Calculated properties

- IrLu2Ba3O9 [P-3m1]: r²SCAN magnitude of ms(Ir) with SOC 1.07 μ_B
- WCs2Cl4F2 [C2/m]: r2SCAN+U+rVV10 magnitude of ms(W) with SOC 0.85 μ_B
- Na3Ac2PuTe6 [C2/m]: r2SCAN+rVV10 magnitude of ms(Pu) with SOC 4.81 μ_B, total spin magnetic moment with spin-orbit coupling 4.87 μB per formula unit
- Ti4PtBi2 [I4/mcm]: r²SCAN magnitude of ms(Ti) with SOC 0.79 μ_B, total spin magnetic moment with spin-orbit coupling 4.05 μB per formula unit
- Rh5PtGa4 [P4/mmm]: r²SCAN magnitude of ms(Rh) with SOC 0.02 μ_B, magnitude of ms(Pt) with SOC 0.03 μ_B, total spin magnetic moment with spin-orbit coupling 0.09 μB per formula unit
- MnSbO4 [Pnc2]: r2SCAN+U magnitude of ms(Mn) with SOC 3.48 μ_B
- PuLi5O6 [C2/m]: r2SCAN+U magnitude of ms(Pu) with SOC 1.11 μ_B
- PtCo5 [P4/mmm]: r²SCAN magnitude of ms(Pt) with SOC 0.31 μ_B, total spin magnetic moment with spin-orbit coupling 9.75 μB per formula unit